formula	space group	theory	remark	energy of mixing from BAlAsSb and BAlPSb in the R3m structure [meV/atom]
Al2AsB2PSb2	R3m	PW91	doubtful: it includes the strain energy of another functional's geometry	2.677